1. hcp Au in P63/mmc, Zn substituting for Au, 1 in 36: optB86b-vdW (remark: doubtful: it includes the strain energy of another functional's geometry) substitution energy -0.63 eV
2. MoRh2 in Cmcm, neutral O_i center, 36-atom simulation cell: DFT (PBEsol) density of states within about 0.4 eV of the Fermi level 0.750 states/eV per atom
3. Zr5Al3 in Fmmm: EAM (force field) (remark: doubtful: it relaxed to a cell whose proportions differ from the given one's by over 8%) volume 21.7 Å³/atom
4. GeNb3Ru3Si2 in P-62m: PET-MAD-S 1.6 (machine-learned potential) bulk modulus 209 GPa
5. P2PdW in P6_3/mmc, (11-20) surface plane, 8.5 Å slab: r2SCAN+SOC density of states within about 0.2 eV of the Fermi level 0.452 states/eV per atom
6. Cs2I6Th in P-3m1, (10-10) surface plane, 14.5 Å slab: r2SCAN meta-GGA surface energy 0.07 J/m2
7. MoSe8TiW2 in Pmm2, neutral W_i center, 24-atom simulation cell: rVV10 (remark: doubtful: the cells may differ in a second way, such as a distortion that only some of them made, so their differences needn't come from the stated change) density of states within about 0.4 eV of the Fermi level 0.430 states/eV per atom
8. Br5InNa4 in I4/m, (001) surface plane, 12.2 Å slab: N12 ionization energy 5.00 eV
9. Ge3Ni4Si3Sn2Sr4 in Cm: HSE06 hybrid DFT (remark: doubtful: it includes the strain energy of another functional's geometry) formation energy -0.48 eV/atom
10. BiCu3Sn2 in P6_3/mmc, Sb_Sn center, 1 out of 12: PET-MAD-S 1.6 (machine-learned potential) substitution energy 0.01 eV
11. Br6Li2MnTl in P-1, (100) surface plane, 20.8 Å slab: DFT (PBEsol) net magnetic moment 0.40 μB/atom
12. O4ScTa in Pmn2_1: r2SCAN meta-GGA volume 19.5 Å³/atom